Ta4NiSi (No. 124), wavelength: 633, thickness: 10 by r²SCAN -> lowest of the three principal plasma energies 2.11 eV, reflectance (633 nm) 55 %, plasmonic FOM (−Re ε/Im ε) at 633 nm 0.00, CIE L* 79, a* value 0.00, b* color value (+ yellow, − blue) -1